DFT (r2SCAN) run on Lu4ScTl5 (space group P4/mmm) finished: formation energy = -0.32 eV/atom
hybrid DFT (HSE06) run on InAl4As4Sb (space group R3m) finished: formation energy = -0.48 eV/atom